Simulation summary

According to r2SCAN, Zr4MoAu3 [P4/mmm] has a worst-axis ρ<sub>0λ</sub> of 19.5 ×10⁻¹⁶ Ω m².

At the r²SCAN+U level, Sr<sub>5</sub>Ca<sub>3</sub>Mn<sub>6</sub>Fe<sub>2</sub>O<sub>24</sub> [Pm, monoclinic] shows a partial DOS of Sr 4d states at E<sub>F</sub> per eV and Sr atom of 0.003, a partial DOS of Ca 3d states at E<sub>F</sub> per eV and Ca atom of 0.003, a partial DOS of Mn 3d states at E<sub>F</sub> per eV and Mn atom of 0.028, a partial DOS of Fe 3d states at E<sub>F</sub> per eV and Fe atom of 0.14 and a partial DOS of O 2p states at E<sub>F</sub> per eV and O atom of 0.081.

At the r²SCAN+rVV10 level, Ba<sub>2</sub>TiSe<sub>4</sub> [Pnma, orthorhombic] shows an average electron effective mass of 1.40 m₀.

At the r2SCAN level, Zr<sub>2</sub>CoNi [P-1, triclinic] shows a partial DOS of Zr 4d states at E<sub>F</sub> per eV and Zr atom of 0.74, a partial DOS of Co 3d states at E<sub>F</sub> per eV and Co atom of 0.54 and a partial DOS of Ni 3d states at E<sub>F</sub> per eV and Ni atom of 0.36.

According to r2SCAN, Sr2PdCuP2 [P-6m2] has an average interband contribution to Im(ε) in the 800–2500 nm range of 6.3.

According to r2SCAN, Sr<sub>2</sub>AgGa<sub>2</sub> [C2/m, monoclinic] has a wavelength of the dip in reflectivity of 400 nm and a reflectivity at the dip of 38 %.

According to r²SCAN+U, V<sub>2</sub>MoSiO<sub>6</sub> [P1, triclinic] has an electron DOS effective mass of 4.8 m₀, an effective density of states at the conduction band edge at 300 K of 2.7e+20 cm⁻³, an energy of the next same-spin conduction band above the lowest conduction band of 1.60 eV, a separation between the spin-up and spin-down conduction band minima of 1.25 eV, an effective mass (holes) of 4.4 m₀ and a density of states effective mass of holes of 3.0 m₀.

At the r2SCAN level, NaPtNpO<sub>6</sub> [P-31c, trigonal] shows an energy separation between the two highest valence bands of 0.00 eV.

At the r²SCAN+rVV10 level, C<sub>10</sub>H<sub>10</sub>Cl<sub>4</sub>I<sub>2</sub>N<sub>2</sub>O<sub>2</sub>U [C2/m, monoclinic] shows a V<sub>zz</sub>(N) of 1.81 ×10²¹ V/m², an EFG asymmetry parameter η at the N site of 0.58, a magnitude of e²qQ/h at the N site of 0.894 MHz, a highest nuclear quadrupole resonance frequency of nitrogen of 0.800 MHz, a V<sub>zz</sub>(U) of 75.9 ×10²¹ V/m² and an EFG asymmetry parameter η at the U site of 0.02.

According to r2SCAN, CuTaS<sub>3</sub> [Pnma, orthorhombic] has a compression modulus of 49 GPa.

According to r2SCAN, VCoNiIr [Pmmm, orthorhombic] has a CIELAB lightness L* of 86, a colour parameter a* of 0.00, a b* of 0.00 and a chroma in the CIE L*a*b* colour space of 0.00.

According to r2SCAN, Ag<sub>6</sub>SeF<sub>5</sub> [C2/m, monoclinic] has a V<sub>zz</sub>(Se) of -8.35 ×10²¹ V/m² and an EFG asymmetry parameter η at the Se site of 0.91.

At the r2SCAN level, Mn2RhS4 [C2/m] shows an average Mn Bader charge of 1.27 e, an average Rh Bader charge of 0.57 e and an average S Bader charge of -0.78 e.

According to r²SCAN+rVV10, PdRb2I3F [Amm2] has an energy separation between the two highest valence bands of 0.14 eV.

According to r²SCAN+rVV10 shifted to the HSE06 gap, C<sub>4</sub>H<sub>9</sub>N<sub>3</sub>O<sub>6</sub> [P1, triclinic] has a refractive index n at 46° from [010] (λ = 589 nm) of 1.54, a n(589 nm) at 38° from the a axis of 1.61 and a RI at 589 nm (41° from the c axis) of 1.62.

According to r²SCAN+rVV10, BaSn<sub>2</sub>Cl<sub>6</sub> [C2/m, monoclinic] has a hull distance of 49 meV per atom, a cohesion energy of 3.67 eV atom⁻¹, a theoretical density of 3.63 g/cc and a ΔH<sub>f</sub> (incl. SOC) of -1.767 eV atom⁻¹.

At the r2SCAN level, Sr<sub>2</sub>Cu<sub>2</sub>Si [C2/c, monoclinic] (remark: metallic, and in good metals electrons carry most of the heat) shows a Pugh ratio (K/G) of 1.90, a longitudinal wave velocity of 3.92 km/s, a transverse elastic wave velocity v<sub>t</sub> of 2.18 km/s, a Debye sound velocity v<sub>D</sub> of 2.43 km/s, a T<sub>Debye</sub> of 255 K and a glass limit of κ<sub>lat</sub> of 0.57 W/(m·K).

At the r2SCAN level, Eu<sub>2</sub>(AsO<sub>4</sub>)(CO<sub>3</sub>) [P-1, triclinic] shows a heat of formation of -2.41 eV atom⁻¹.

At the r²SCAN shifted to the HSE06 gap level, zirconium disulfide [C2/m, monoclinic] shows a calculated absorption onset relative to the band gap of 0.21 eV, a lowest photon energy with direct absorption coefficient α<sub>dir</sub> ≥ 10 μm⁻¹ of 2.42 eV, a direct optical absorption coefficient α at λ = 589 nm of 2.6 per μm and an ideal solar conversion efficiency of a 0.5 micron thick PV cell without phonon-assisted absorption of 20.0 %.

According to r2SCAN, Ba3Ag2Sn4 [C2/m] has an avg. Bader vol. (Ba) of 30.4 Å^3, an avg. Bader vol. (Ag) of 30.2 Å^3 and an avg. Bader vol. (Sn) of 38.2 Å^3.

According to r2SCAN, Fe<sub>3</sub>SnGe [R-3m, rhombohedral] has a minimum Fe–Fe interatomic distance of 2.50 angstrom, a nearest-neighbour bond length d(Fe–Ge) of 2.55 angstrom and a nearest-neighbour bond length d(Fe–Sn) of 2.72 angstrom.

According to r²SCAN+rVV10, Ca<sub>6</sub>RhBi<sub>2</sub> [P-62m, hexagonal] has a nearest-neighbour bond length d(Ca–Rh) of 3.01 angstrom and a nearest-neighbour bond length d(Ca–Bi) of 3.24 angstrom.

According to r2SCAN, CaAu<sub>2</sub>Zn<sub>2</sub> [I4/mmm, tetragonal] has a V/N of 20.1 Å³/atom.

At the r2SCAN level, Sc<sub>8</sub>CoAg<sub>2</sub> [Cm, monoclinic] shows a ħω_p of 1.77 eV, an rms band velocity at the Fermi level of 2.01 ×10⁵ m/s, a ρ<sub>0λ</sub> product of 34.2 ×10⁻¹⁶ Ω m², a minimum plasma frequency of 1.29 eV, a maximum plasma frequency of 2.30 eV and a resistivity–mean free path product along the best axis of 22.7 ×10⁻¹⁶ Ω m².

At the HSE06 level, C<sub>14</sub>H<sub>12</sub>CoN<sub>2</sub>O<sub>10</sub> [P-1, triclinic] shows a calculated minimum direct energy gap of 2.76 eV.

According to HSE06, BaMnO<sub>2</sub>Cl [Cmcm, orthorhombic] has a calculated energy band gap of 4.77 eV.

According to r²SCAN+U, Cs<sub>2</sub>Rb<sub>4</sub>ZnFeO<sub>5</sub> [Cm, monoclinic] has an avg. Bader vol. (Cs) of 36.3 Å^3, an avg. Bader vol. (Rb) of 25.7 Å^3, an avg. Bader vol. (Zn) of 15.1 Å^3, an avg. Bader vol. (Fe) of 17.0 Å^3 and an avg. Bader vol. (O) of 18.6 Å^3.

According to r2SCAN, quadruple perovskite GdCu<sub>3</sub>Mn<sub>4</sub>O<sub>12</sub> has a mean atomic spin moment of gadolinium including its induced spin density of 6.96 Bohr magnetons and a mean atomic spin moment of manganese including its induced spin density of 2.48 Bohr magnetons.

According to r2SCAN, EuY3 [Imm2] has a V<sub>zz</sub>(Eu) of 4.13 ×10²¹ V/m², an EFG asymmetry parameter η at the Eu site of 0.96, a magnitude of e²qQ/h at the Eu site of 90.2 MHz and a highest nuclear quadrupole resonance frequency of europium of 24.0 MHz.

At the r2SCAN level, Ti6NiC4 [Cmcm] shows a titanium 3d occupation number per atom of 2.8, an occupied Ti 3d band centre relative to E<sub>F</sub> of -2.50 eV, a nickel 3d occupation number per atom of 8.8, an occupied Ni 3d band centre relative to E<sub>F</sub> of -2.47 eV, a carbon 2p occupation number per atom of 3.4 and an occupied C 2p band centre relative to E<sub>F</sub> of -3.16 eV.

According to r2SCAN, AgBi<sub>2</sub>TeO<sub>8</sub> [C2/m, monoclinic] has a wavelength of the dip in reflectivity of 480 nm and a reflectivity at the dip of 14 %.

At the r2SCAN level, BaLa<sub>2</sub>Cu<sub>6</sub> [P6/mmm, hexagonal] shows a worst-axis ρ<sub>0λ</sub> of 19.0 ×10⁻¹⁶ Ω m².